Task: estimate the Tersoff (force field) result for trigonal SiGe [P3m1, #156].
Answer: atomic volume 21.3 A^3/atom

Task: estimate the EAM (force field) result for tetragonal FeCu₃ [P4/mmm, #123] (+2.4% (001) biaxial strain).
Answer: atomic volume 12.1 A^3/atom